First-principles data

Crystal & Space group & Functional & Remark & RPA stabilization energy of the lowest antiferro- or ferrimagnetic order over FM [meV per magnetic atom] \\
\hline
PbNiF6 & R-3 & derived from the RPA on the spins' coupling (on r2SCAN+U's orbitals) & too small to rank the orders & 2 \\
CoC6O2N6H8 & C2/m & derived from the RPA on the spins' coupling (on r2SCAN+U's orbitals) & too small to rank the orders & -0.2 \\
Cr1 Hg1 O5 P1 & #15 & derived from the RPA on the spins' coupling (on r2SCAN+U's orbitals) & - & 22 \\
FeOBr & Pmmn & derived from the RPA on the spins' coupling (on r2SCAN+U's orbitals) & - & 106 \\
Cu(C4H4N2)(NO3)2·2H2O & #15 & derived from the RPA on the spins' coupling (on r2SCAN+U's orbitals) & too small to rank the orders & 2 \\
Fe4 Li5 O20 Si6 & #1 & derived from the RPA on the spins' coupling (on r2SCAN+U's orbitals) & - & 6 \\
Mn1 O4 Pr1 & #141 & derived from the RPA on the spins' coupling (on r2SCAN+U's orbitals) & - & 10 \\
Fe11 O24 Ti5 & #1 & derived from the RPA on the spins' coupling (on r2SCAN+U's orbitals) & - & 95 \\
Cr1 F6 K1 & #148 & derived from the RPA on the spins' coupling (on r2SCAN+U's orbitals) & too small to rank the orders & 1 \\
Cr2 Hg1 O4 & #227 & derived from the RPA on the spins' coupling (on r2SCAN+U's orbitals) & too small to rank the orders & -4 \\
CdMnTe2 & R3m & derived from the RPA on the spins' coupling (on r2SCAN+U's orbitals) & - & 23 \\
Mn1 O7 P2 & #176 & derived from the RPA on the spins' coupling (on r2SCAN+U's orbitals) & too small to rank the orders & -1.1 \\